First-principles data

Crystal & Symmetry & Case & Theory & Remark & Result \\
\hline
W2InGaO8 & Imm2 & - & LDA & doubtful: it includes the strain energy of another functional's geometry & heat of formation -2.19 eV per atom \\
NbGaMg$_4$O$_8$ & F$\bar{4}$3m, No. 216 & - & r2SCAN & - & reciprocal of the direction-averaged inverse hole effective mass 1.045 m_e \\
SnInZr & Cmcm, No. 63 & - & vdW-DF-C09 & - & N(E) within ~0.2 eV of E$_F$ 0.515 states/eV per atom \\
In$_4$BAsP$_2$Sb$_2$ & Cm, No. 8 & - & PBEsol & - & calculated band gap E$_g$ 0.00 eV \\
Ge$_3$Si$_2$ & R$\bar{3}$m, No. 166 & - & r2SCAN & - & lattice constant a 3.941 Å; cell length c 48.25 Å; density 4.207 g/cc; mean distance to the closest neighbouring atom 2.405 Å; min. Ge–1NN distance 2.396 Å; largest Ge–ligand distance in the first coordination shell 2.447 Å \\
Zn$_4$SSe$_2$Te & I$\bar{4}$2m, No. 121 & uniaxial [001] strain of -1% & r2SCAN0+SOC & - & V/N 23.1 Å3/atom \\
GaIn$_2$ScN$_4$ & C2/m, No. 12 & (010)-plane biaxial strain: +3%, cell clamped out of plane & PBEsol & without LO-TO splitting & maximum zone-center phonon frequency (no LO-TO splitting) 554 cm⁻¹ \\
CsHO & Cmc2$_1$, No. 36 & biaxial ε$_∥$ = -3%, (001) plane & r2SCAN & - & wavenumber of the lowest-lying optical phonon at the Brillouin zone centre (negative if imaginary) 61.09 cm⁻¹; ε$_∞$ (isotropic average) 2.816; mean long-wavelength refractive index 1.678 \\
AlIn$_4$N$_5$ & R3m, No. 160 & - & HISS & - & calculated E$_g$^dir 1.769 eV \\
SrHOI & P6$_3$mc, No. 186 & biaxial ε$_∥$ = -1%, (0001) plane & HSE06 & - & calculated band gap E$_g$ 4.58 eV \\
germanium disulfide (GeS$_2$) & P4$_2$/nmc, No. 137 & +2.4% [100]/[001] shear strain & HSE06+D3(BJ) & - & calculated E$_g$^dir 2.548 eV \\
NiRhHg$_3$Mg & C2/m, No. 12 & external pressure of 4 GPa & MACE-MPA-0 (machine-learned potential) & without LO-TO splitting & maximum zone-center phonon frequency (no LO-TO splitting) 297 cm⁻¹ \\